Calculated properties

According to GGA-PBE, V3Pt (Pm-3n) has a D(E) averaged from about 0.2 eV below to about 0.2 eV above E_F of 1.407 states/eV per atom.